DFT results

3C-SiC [F-43m], Pd on Si's site, charge +2, no free-carrier scattering, 1e20 defects/cm³ | r2SCAN + T-matrix and Boltzmann transport (remark: this method missed its lab check on dopants that give free carriers; the defect's scattering is probably a little low; may not be converged in the phonon mesh) | κ_lat(200 K) 273 W m-1 K-1 | κ_lat(400 K) 167 W m-1 K-1 | κ_lat(600 K) 121 W m-1 K-1
α-Al₂O₃ [#167], Be substitutional on Al, charge state -1, off-center Be, free-carrier scattering neglected, defect concentration 1×10²⁰ cm⁻³, directionally averaged | r2SCAN + T-matrix and Boltzmann transport (remark: this method missed its lab check on dopants that give free carriers; the defect's scattering is probably a little low) | κ_lat(200 K) 62.6 W m-1 K-1 | κ_lat(400 K) 24.5 W m-1 K-1 | κ_lat(600 K) 16.0 W m-1 K-1
ZnInGaO₄ [#160], Au substitutional on Ga, direction-averaged, ordered cell, neutral charge state, n_def = 1×10^20 cm^-3 | PBEsol (partly with r2SCAN force constants) + T-matrix and Boltzmann transport (remark: the same calculation in r2SCAN missed its lab check; the real, disordered material conducts heat much less well) | κ_lat(200 K) 24.2 W m-1 K-1 | κ_lat(400 K) 12.1 W m-1 K-1 | κ_lat(600 K) 8.16 W m-1 K-1
wurtzite AlN [P63mc], vacancy on N's site, charge +1, no free-carrier scattering, 1e20 defects/cm³, averaged over directions | HSE06 (partly with r2SCAN force constants) + T-matrix and Boltzmann transport (remark: the same calculation in r2SCAN missed its lab check on dopants that give free carriers; the defect's scattering is probably a little low; a lower structure may have been missed; this charge state may not be the stable one) | κ_lat(200 K) 294 W m-1 K-1 | κ_lat(400 K) 137 W m-1 K-1 | κ_lat(600 K) 92.9 W m-1 K-1
C [#227], F substitutional, charge state q = 0, spin S = 1/2, defect density 1×10²⁰ cm⁻³ | r2SCAN + T-matrix and Boltzmann transport (remark: this method missed its lab check; leaves out scattering by the defect's spin or reorientation) | κ_lat(200 K) 1300 W m-1 K-1 | κ_lat(400 K) 511 W m-1 K-1 | κ_lat(600 K) 422 W m-1 K-1
bixbyite In₂O₃ [#206], interstitial Fe, 1 × 10^20 defects per cm^3, each with charge +3 and 5 unpaired electrons, no phonon scattering by free carriers | r2SCAN + T-matrix and Boltzmann transport (remark: this method missed its lab check on dopants that give free carriers; the defect's scattering is probably a little low; leaves out scattering by the defect's spin or reorientation) | κ_lat(200 K) 8.73 W m-1 K-1 | κ_lat(400 K) 5.58 W m-1 K-1 | κ_lat(600 K) 4.32 W m-1 K-1
zinc blende AlP, Al vacancy, defect charge -3, concentration 1e20 cm⁻³, carrier-phonon scattering not included | HSE06 (partly with r2SCAN force constants) + T-matrix and Boltzmann transport (remark: the same calculation in r2SCAN missed its lab check on dopants that give free carriers; the defect's scattering is probably a little low; the change in the bonds probably reaches beyond the atoms calculated; a lower structure may have been missed; this charge state may not be the stable one) | κ_lat(200 K) 59.5 W m-1 K-1 | κ_lat(400 K) 34.4 W m-1 K-1 | κ_lat(600 K) 25.2 W m-1 K-1